compound, functional, dipole moment [D], HOMO energy [eV], calculated HOMO-LUMO gap [eV], zero-point energy [kJ/mol], standard entropy at 298 K [J/(mol K)], harmonic wavenumber of the strongest infrared band [cm-1]
gaseous CoCl, PBE0-D3(BJ), 4.77, -6.14, 3.06, 2.5, 243, 418